HSE06 gives electrons in the conduction band of YAG (yttrium aluminium garnet) (space group #230) a Seebeck coefficient at 600 K (doping 1e+18 per cm³) of -591 μV/K, a Seebeck coefficient at 600 K (doping 1e+19 per cm³) of -394 μV/K, a Seebeck coefficient at 600 K (doping 1e+20 per cm³) of -206 μV/K and a Seebeck coefficient at 600 K (doping 1e+21 per cm³) of -49 μV/K.

r2SCAN+SOC gives holes in B1 Ba3 O3 P1 (space group #194) a Seebeck coefficient at 600 K (doping 1e+18 per cm³) of 692 μV/K, a Seebeck coefficient at 600 K (doping 1e+19 per cm³) of 494 μV/K, a Seebeck coefficient at 600 K (doping 1e+20 per cm³) of 295 μV/K and a Seebeck coefficient at 600 K (doping 1e+21 per cm³) of 89 μV/K.

HSE06+SOC gives electrons in Ba2CaWN4 (space group Fddd) a Seebeck coefficient at 600 K (doping 1e+18 per cm³) of -674 μV/K, a Seebeck coefficient at 600 K (doping 1e+19 per cm³) of -476 μV/K, a Seebeck coefficient at 600 K (doping 1e+20 per cm³) of -282 μV/K and a Seebeck coefficient at 600 K (doping 1e+21 per cm³) of -110 μV/K.

r2SCAN+SOC gives electrons in the conduction band of Ba1 O4 Sn3 (space group #190) a Seebeck coefficient at 600 K (doping 1e+18 per cm³) of -598 μV/K, a Seebeck coefficient at 600 K (doping 1e+19 per cm³) of -404 μV/K, a Seebeck coefficient at 600 K (doping 1e+20 per cm³) of -236 μV/K and a Seebeck coefficient at 600 K (doping 1e+21 per cm³) of -114 μV/K.

r2SCAN+SOC gives holes in Lu4Zr3O12 (space group P1) (remark: The holes are so heavy that they may hop rather than move in bands, which the calculation assumes) a Seebeck coefficient at 600 K (doping 1e+18 per cm³) of 823 μV/K, a Seebeck coefficient at 600 K (doping 1e+19 per cm³) of 624 μV/K, a Seebeck coefficient at 600 K (doping 1e+20 per cm³) of 426 μV/K and a Seebeck coefficient at 600 K (doping 1e+21 per cm³) of 227 μV/K.

HSE06+SOC gives electrons in the conduction band of In1 Mo3 Se3 (space group #176) a Seebeck coefficient at 600 K (doping 1e+18 per cm³) of 2 μV/K, a Seebeck coefficient at 600 K (doping 1e+19 per cm³) of 1 μV/K, a Seebeck coefficient at 600 K (doping 1e+20 per cm³) of -6 μV/K and a Seebeck coefficient at 600 K (doping 1e+21 per cm³) of -23 μV/K.

HSE06+SOC gives electrons in O3-NaRhO2 (space group R-3m) a Seebeck coefficient at 600 K (doping 1e+18 per cm³) of -728 μV/K, a Seebeck coefficient at 600 K (doping 1e+19 per cm³) of -529 μV/K, a Seebeck coefficient at 600 K (doping 1e+20 per cm³) of -333 μV/K and a Seebeck coefficient at 600 K (doping 1e+21 per cm³) of -154 μV/K.

r2SCAN+SOC predicts that electrons in the conduction band of Ag2 Hg1 S1 Se3 Sn1 (space group #8) (remark: The undoped crystal's own electrons and holes change the coefficient by 10 μV/K or more up to 10¹⁸ per cm³ at 600 K and up to 10¹⁹ at 900 K, and the second set's often at heavier doping and lower temperature too. Those values hang on the gap, and on giving electrons and holes the same relaxation time. r2SCAN usually makes a gap too narrow. HSE06 gives these bands a gap of 0.57 eV) has a Seebeck coefficient at 600 K (doping 1e+18 per cm³) of -104 μV/K, a Seebeck coefficient at 600 K (doping 1e+19 per cm³) of -108 μV/K and a Seebeck coefficient at 600 K (doping 1e+20 per cm³) of -50 μV/K.

HSE06+SOC gives holes in Ba1 Ca1 Mg1 O8 Si2 Sr1 (space group #156) a Seebeck coefficient at 600 K (doping 1e+18 per cm³) of 836 μV/K, a Seebeck coefficient at 600 K (doping 1e+19 per cm³) of 637 μV/K, a Seebeck coefficient at 600 K (doping 1e+20 per cm³) of 439 μV/K and a Seebeck coefficient at 600 K (doping 1e+21 per cm³) of 241 μV/K.

HSE06+SOC predicts that holes in Na2HPO4·H2O (space group P-1) (remark: The holes are so heavy that they may hop rather than move in bands, which the calculation assumes) has a Seebeck coefficient at 600 K (doping 1e+18 per cm³) of 841 μV/K, a Seebeck coefficient at 600 K (doping 1e+19 per cm³) of 643 μV/K, a Seebeck coefficient at 600 K (doping 1e+20 per cm³) of 444 μV/K and a Seebeck coefficient at 600 K (doping 1e+21 per cm³) of 244 μV/K.

HSE06+SOC gives holes in In2SnS (space group I-42d) a Seebeck coefficient at 600 K (doping 1e+18 per cm³) of -138 μV/K, a Seebeck coefficient at 600 K (doping 1e+19 per cm³) of 307 μV/K, a Seebeck coefficient at 600 K (doping 1e+20 per cm³) of 289 μV/K and a Seebeck coefficient at 600 K (doping 1e+21 per cm³) of 131 μV/K.

r2SCAN+SOC gives electrons in the conduction band of Al1 As2 Na3 (space group #72) a Seebeck coefficient at 600 K (doping 1e+18 per cm³) of -412 μV/K, a Seebeck coefficient at 600 K (doping 1e+19 per cm³) of -236 μV/K and a Seebeck coefficient at 600 K (doping 1e+20 per cm³) of -136 μV/K.

HSE06+SOC predicts that electrons in TiIrZnAl (space group F-43m) has a Seebeck coefficient at 600 K (doping 1e+18 per cm³) of -540 μV/K, a Seebeck coefficient at 600 K (doping 1e+19 per cm³) of -529 μV/K, a Seebeck coefficient at 600 K (doping 1e+20 per cm³) of -335 μV/K and a Seebeck coefficient at 600 K (doping 1e+21 per cm³) of -156 μV/K.

HSE06+SOC predicts that electrons in the conduction band of tetragonal magnesium difluoride has a Seebeck coefficient at 600 K (doping 1e+18 per cm³) of -502 μV/K, a Seebeck coefficient at 600 K (doping 1e+19 per cm³) of -306 μV/K and a Seebeck coefficient at 600 K (doping 1e+20 per cm³) of -130 μV/K.

HSE06+SOC gives electrons in the conduction band of antiperovskite Sr₃SnO (space group #221) a Seebeck coefficient at 600 K (doping 1e+18 per cm³) of -21 μV/K, a Seebeck coefficient at 600 K (doping 1e+19 per cm³) of -113 μV/K and a Seebeck coefficient at 600 K (doping 1e+20 per cm³) of -87 μV/K.

r2SCAN+SOC gives electrons in the conduction band of Al3 C3 Sc1 (space group #194) (remark: The undoped crystal's own electrons and holes change the coefficient by 10 μV/K or more up to 10¹⁹ per cm³ at 600 K and up to 10²⁰ at 900 K, and the second set's often at heavier doping and lower temperature too. Those values hang on the gap, and on giving electrons and holes the same relaxation time. r2SCAN usually makes a gap too narrow. HSE06 gives these bands a gap of 0.74 eV) a Seebeck coefficient at 600 K (doping 1e+18 per cm³) of -99 μV/K, a Seebeck coefficient at 600 K (doping 1e+19 per cm³) of -325 μV/K, a Seebeck coefficient at 600 K (doping 1e+20 per cm³) of -213 μV/K and a Seebeck coefficient at 600 K (doping 1e+21 per cm³) of -74 μV/K.

r2SCAN+SOC gives holes in tetraindium tritelluride (In₄Te₃) (space group #58) (remark: The undoped crystal's own electrons and holes change the coefficient by 10 μV/K or more up to 10¹⁸ per cm³ at 600 K and up to 10¹⁹ at 900 K, and the second set's often at heavier doping and lower temperature too. Those values, of which some even have their sign reversed, hang on the gap, and on giving electrons and holes the same relaxation time. r2SCAN usually makes a gap too narrow. HSE06 gives these bands a gap of 0.44 eV) a Seebeck coefficient at 600 K (doping 1e+18 per cm³) of 187 μV/K, a Seebeck coefficient at 600 K (doping 1e+19 per cm³) of 237 μV/K, a Seebeck coefficient at 600 K (doping 1e+20 per cm³) of 113 μV/K and a Seebeck coefficient at 600 K (doping 1e+21 per cm³) of 43 μV/K.

r2SCAN+SOC gives holes in Al1 B14 Li1 (space group #74) a Seebeck coefficient at 600 K (doping 1e+18 per cm³) of 638 μV/K, a Seebeck coefficient at 600 K (doping 1e+19 per cm³) of 441 μV/K, a Seebeck coefficient at 600 K (doping 1e+20 per cm³) of 259 μV/K and a Seebeck coefficient at 600 K (doping 1e+21 per cm³) of 114 μV/K.

HSE06+SOC gives holes in Zn2PdO4 (space group Imma) a Seebeck coefficient at 600 K (doping 1e+18 per cm³) of 664 μV/K, a Seebeck coefficient at 600 K (doping 1e+19 per cm³) of 466 μV/K, a Seebeck coefficient at 600 K (doping 1e+20 per cm³) of 272 μV/K and a Seebeck coefficient at 600 K (doping 1e+21 per cm³) of 113 μV/K.

r2SCAN+SOC gives electrons in LaPtSbO6 (space group P312) a Seebeck coefficient at 600 K (doping 1e+18 per cm³) of -781 μV/K, a Seebeck coefficient at 600 K (doping 1e+19 per cm³) of -582 μV/K, a Seebeck coefficient at 600 K (doping 1e+20 per cm³) of -386 μV/K and a Seebeck coefficient at 600 K (doping 1e+21 per cm³) of -198 μV/K.

r2SCAN+SOC gives electrons in the conduction band of ordered Sr₀.₂Ca₀.₈Se (space group #12) a Seebeck coefficient at 600 K (doping 1e+18 per cm³) of -585 μV/K, a Seebeck coefficient at 600 K (doping 1e+19 per cm³) of -388 μV/K, a Seebeck coefficient at 600 K (doping 1e+20 per cm³) of -199 μV/K and a Seebeck coefficient at 600 K (doping 1e+21 per cm³) of -59 μV/K.

r2SCAN+SOC predicts that holes in Bi2WO6 (space group C2/m) has a Seebeck coefficient at 600 K (doping 1e+18 per cm³) of 735 μV/K, a Seebeck coefficient at 600 K (doping 1e+19 per cm³) of 537 μV/K, a Seebeck coefficient at 600 K (doping 1e+20 per cm³) of 339 μV/K and a Seebeck coefficient at 600 K (doping 1e+21 per cm³) of 144 μV/K.

r2SCAN+SOC predicts that electrons in the conduction band of B1 H1 Na2 O3 (space group #62) has a Seebeck coefficient at 600 K (doping 1e+18 per cm³) of -500 μV/K, a Seebeck coefficient at 600 K (doping 1e+19 per cm³) of -304 μV/K and a Seebeck coefficient at 600 K (doping 1e+20 per cm³) of -129 μV/K.

r2SCAN+SOC gives electrons in the conduction band of cesium hexafluoroniobate(V) (CsNbF₆) (space group #148) (remark: The electrons are so heavy that they may hop rather than move in bands, which the calculation assumes) a Seebeck coefficient at 600 K (doping 1e+18 per cm³) of -865 μV/K, a Seebeck coefficient at 600 K (doping 1e+19 per cm³) of -667 μV/K, a Seebeck coefficient at 600 K (doping 1e+20 per cm³) of -468 μV/K and a Seebeck coefficient at 600 K (doping 1e+21 per cm³) of -268 μV/K.